Simulation summary

hydroxylated α-Al2O3(0001) surface with 15.3 nm⁻² of bridging OH, reaction O-H* + O-B(OH)2* → (O)2B(OH)* + H2O (condensation; following O-H* + BCl3 → O-BCl2* + HCl and then O-BCl2* + H2O → O-BCl(OH)* + HCl and then O-BCl(OH)* + H2O → O-B(OH)2* + HCl; the grafted B is bonded to one O of the surface), 1.37 nm² cell | HSE06-D3(BJ)//r²SCAN+rVV10 | lowest unoccupied orbital energy of the slab on the vacuum scale after the step, once any gaseous product has left -0.82 eV
α-cristobalite SiO2(101) with a single-silanol density of 4.9 nm⁻², reaction O-Ta(NMe2)4* + H2O2 → O-Ta(NMe2)3(OOH)* + HNMe2 (co-reactant's ligand exchange; following O-H* + Ta(NMe2)5 → O-Ta(NMe2)4* + HNMe2; the grafted Ta is bonded to one O of the surface), 1.63 nm² cell | HSE06-D3(BJ)//r²SCAN+rVV10 | lowest unoccupied orbital energy of the slab on the vacuum scale after the step, once any gaseous product has left -1.49 eV
Si(001)-(2×1):H at −3.0% in-plane strain, neutral N atom on Si's site, 2.22 nm² cell | r²SCAN+rVV10 (remark: includes a rearrangement of the surface; its k-points omit Γ, so the gap may be too wide) | lowest unoccupied level of the slab (with N in the fourth atomic layer (under a dimer row), relative to vacuum) -3.80 eV | highest occupied level of the slab (with N in the sixth atomic layer, relative to vacuum) -4.71 eV | lowest unoccupied level of the slab (with N in the sixth atomic layer, relative to vacuum) -3.94 eV | highest occupied level of the slab (with N in the ninth atomic layer, relative to vacuum) -4.73 eV
otherwise bare GaP(110) surface, reaction AsH2C(CH3)3(g) + CH3* → AsHC(CH3)3* + CH4(g) (exchange with a surface group; the molecule's H atom bonds to the surface group's C atom, and the rest of the molecule stays on the surface) at a surface Ga atom, a neighbouring P bears H, 1.25 nm² cell | r²SCAN+rVV10 (remark: its k-points omit Γ, so the gap may be too wide) | lowest unoccupied orbital energy of the slab on the vacuum scale after the step, once any gaseous product has left -3.69 eV